DFT results

Formula & Symmetry & System & expt. & Functional & Remark & Result \\
\hline
MgCu$_2$SnSe$_4$ & P$\bar{4}$2m & - & - & MACE-MPA-0 (machine-learned potential) & - & bulk modulus B 51 GPa \\
ordered Mg$_{0.5}$Zn$_{0.5}$HfRh$_2$ & R$\bar{3}$m & neutral Rh vacancy (next to 4 Hf, 1 Mg and 3 Zn), 32-atom supercell, referenced to the pure elements & - & TM & doubtful: it includes the strain energy of another functional's geometry & formation energy E$_f$ 2.78 eV \\
Mg3V2O8 & Cmce & Ti substituting for Mg (site 2 of 2), 1 in 6 & undoped Mg3V2O8 (Cmce): optical gap 3.85 eV (fundamental absorption boundary, optical absorption) & r2SCAN meta-GGA & doubtful & calculated largest energy gap near the Fermi level 2.631 eV \\
Mo6Ag & Fmmm & (010) surface, 4.4 Å film & - & r2SCAN meta-GGA & - & surface energy γ 2.40 J/m² \\
ordered CuMnGaSe$_{2.5}$S$_{0.5}$ & P1 & - & - & DFT (PBEsol) & not the ground state & maximum site-projected spin moment 4.161 μ_B; energy of mixing ΔE$_{mix}$ (reference states: CuMnGaS$_3$ and CuMnGaSe$_3$, both in space group Cm) -1.403 meV/atom \\
NaTlS$_3$ & Cm & Cl atom occupying a S lattice site (next to 2 S), substitution level 1/18 & - & r2SCAN meta-GGA & - & mean dopant-site bond length (CN = 2) 2.674 Å; relative change in volume per atom 5.474 % \\
Ta$_3$C$_2$ & R$\bar{3}$c & - & - & DFT (PBEsol) & - & density of states N(E) averaged over approximately E$_F$ ± 0.2 eV 0.472 states/eV per atom \\
Rh$_2$ZnSn$_4$ & R$\bar{3}$m & neutral Sn-on-Zn antisite, 28-atom supercell, referenced to the pure elements & - & MACE-MPA-0 (machine-learned potential) & - & formation energy E$_f$ 0.21 eV \\
SrIr$_2$As$_2$ & I4/mmm & - & - & DFT (PBEsol) & - & density of states N(E) averaged over approximately E$_F$ ± 0.4 eV 0.421 states/eV per atom \\
Zr5Si3N & P-31m & neutral Zr vacancy (17-fold site), 54-atom cell & - & DFT-LDA & - & density of states N(E) averaged over approximately E$_F$ ± 0.4 eV 0.467 states/eV per atom \\
Sn$_4$S$_5$ & I4/m & - & - & r2SCAN meta-GGA & - & V/N 24.5 Å³ per atom \\
Zr$_4$CrZn$_3$ & P4/mmm & (110) face, t$_{film}$ = 9.3 Å & - & DFT-LDA & - & net magnetization 0.13 μB per atom \\
ordered Cd$_{0.75}$Zn$_{0.25}$S$_{0.25}$Se$_{0.75}$ & P3m1 & Bi atom occupying a Se lattice site (site 2 of 3), substitution level 1/12 & - & DFT (PBEsol) & doubtful: the moment doesn't fit the electron count, so bands are partly filled on this k-mesh & net spin magnetization integrated over the cell 0.667 μ_B; maximum site-projected spin moment 0.185 μ_B \\
ordered Li$_2$CdSiSe$_{0.5}$S$_{2.5}$Te & P1 & - & - & HSE06 hybrid DFT & - & calculated energy gap 2.69 eV \\
ordered SrMg$_{0.25}$Zn$_{0.75}$ & Pmm2 & neutral Mg-on-Sr antisite (next to 7 Zn), 32-atom supercell, referenced to the pure elements & - & r²SCAN+rVV10 & - & formation energy E$_f$ 0.58 eV \\
Pd4Au5 & I4/mmm & (110) surface, 12.0 Å film & - & r2SCAN meta-GGA & - & surface energy γ 1.33 J/m² \\
Rb2TcCl2Br4 & I4/mmm & (101) surface, 5.8 Å film & - & r2SCAN meta-GGA & - & calculated energy gap 0.00 eV \\
Ru$_2$RhAl$_3$ & P$\bar{3}$m1 & (10$\bar{1}$0) face, t$_{film}$ = 7.3 Å & - & HSE12s & - & density of states N(E) averaged over approximately E$_F$ ± 0.2 eV 0.325 states/eV per atom \\
TiCo2Al5 & I4/mmm & Ni substituting for Co, 1 in 8 & - & TM & - & density of states N(E) averaged over approximately E$_F$ ± 0.4 eV 0.462 states/eV per atom \\
Bi$_2$S$_3$O$_{12}$ & C2/c & - & Bi2S3O12 (phase not stated): formation enthalpy -2544.3 kJ/mol (298 K) & SevenNet-l3i5+D3(BJ) (machine-learned potential) & - & formation energy -1.45 eV per atom \\
perovskite KNiF$_3$ & - & Sr atom occupying a K lattice site, substitution level 1/6 & - & r2SCAN meta-GGA & - & substitutional energy -0.99 eV \\
Pt$_3$Ag$_2$ & P$\bar{3}$m1 & - & - & r2SCAN meta-GGA & - & V/N 15.9 Å³ per atom \\
Ti5Ge & Cmmm & (100) surface, 7.8 Å film & - & DFT (PBEsol) & - & electron work function 4.00 eV \\
VPt4Ni3 & I4/mmm & - & - & r2SCAN meta-GGA & doubtful & a-axis length 3.830 Å; c 14.51 Å \\
Zr$_2$AuGe$_2$ & P4/mbm & (100) face, t$_{film}$ = 3.4 Å & - & r2SCAN meta-GGA & - & electron work function 4.66 eV \\
TbAgTe$_2$ & P$\bar{4}$2$_1$m & - & - & HISS & not the ground state & maximum site-projected spin moment 6.024 μ_B \\
La6SbBi5 & C2/m & - & - & DFT (PBEsol) & without LO-TO splitting & highest phonon wavenumber at q = 0 (without LO–TO splitting) 137 cm⁻¹ \\
TiMo$_3$Se$_3$Te$_5$ & P1 & neutral Ti-on-Mo antisite (next to 1 Se and 5 Te), periodic cell with 24 atoms & - & DFT-LDA & - & density of states N(E) averaged over approximately E$_F$ ± 0.4 eV 0.662 states/eV per atom \\
BaGaAlTe$_4$ & P4/nbm & (100) face, t$_{film}$ = 4.2 Å & - & DFT (PBEsol) & - & E$_{vac}$ − E$_{CBM}$ 3.44 eV \\
In2GaAlS6 & C2/c & Tl substituting for Ga, 1 in 4 & - & HSE06 hybrid DFT & - & calculated largest energy gap near the Fermi level 2.249 eV; calculated energy separation between the highest filled and lowest empty states 2.249 eV \\
Pt$_2$Sn$_3$ & P6$_3$/mmc & Cu atom occupying a Pt lattice site, 25% Cu doping & - & HSEsol & - & density of states N(E) averaged over approximately E$_F$ ± 0.4 eV 0.265 states/eV per atom \\
La$_2$NiCuO$_6$ & - & (11$\bar{2}$0) thin film, thickness ≈ 11 Å, S substituted for the outermost O & - & DFT (PBEsol) & - & density of states N(E) averaged over approximately E$_F$ ± 0.2 eV 0.364 states/eV per atom \\